Simulation summary

SrY3Si4 (Pmmn, No. 59); r²SCAN+rVV10; mean energy of a set of vacancies 1.72 eV
WMnIr2 (P4/mmm, No. 123); r2SCAN; mean energy of a set of vacancies 2.75 eV
Y2NiGe3 (Fddd, No. 70); r2SCAN; mean energy of a set of vacancies 1.58 eV
YNi2Si2 (I4/mmm, No. 139); r2SCAN; mean energy of a set of vacancies 2.06 eV
Sc2ReSi2 (C2/m, No. 12); r2SCAN; mean energy of a set of vacancies 2.04 eV
SrTh2SiBiSb (P3m1, No. 156); r²SCAN+rVV10; mean energy of a set of vacancies 2.84 eV
HfZrMnFeSi2 (Pmc21, No. 26); r2SCAN; mean energy of a set of vacancies 2.65 eV
TiTa3Si2 (Cmmm, No. 65); r2SCAN; mean energy of a set of vacancies 2.83 eV
V5Ni2Ge (Pmm2, No. 25); r2SCAN; mean energy of a set of vacancies 1.95 eV
LaNi2Ir3 (P6/mmm); PBEsol; mean energy of a set of vacancies 2.28 eV
TbRhAl2 (Cmcm, No. 63); r2SCAN; mean energy of a set of vacancies 1.83 eV
YCu (Pm-3m); r2SCAN; mean energy of a set of vacancies 1.44 eV